DFT results

Within r2SCAN, averaged at 300 K, over all directions, cubic perovskite barium stannate is found to have a ⟨mh*⟩ of 1.94 m₀.
Within r2SCAN+U, h-iron(II,III) oxide in #63 is found to have a crystallographic density Dx of 5.56 g/cm^3 and an energy relative to competing phases of 91 meV/atom. In the lab, Fe3O4 (inverse spinel, Fd-3m) shows a density of 5.2 g/cm³.